Computed values

| formula | space group | system | method | remark | heat of formation [eV/atom] |
|---|---|---|---|---|---|
| HfVPt$_{2}$Se$_{8}$ | P2/m, #10 | ferromagnetic | rev-vdW-DF2 | doubtful: it includes the strain energy of another functional's geometry | -0.6 |
| Cd2MnPN4 | Fmm2 | - | WC | doubtful: it includes the strain energy of another functional's geometry | -0.3 |
| Ru$_{9}$Ni | P$\bar{6}$m2, #187 | - | r²SCAN | - | 0.0 |
| HfPdMnGa | F-43m | - | MACE-MPA-0 (machine-learned potential) | - | -0.4 |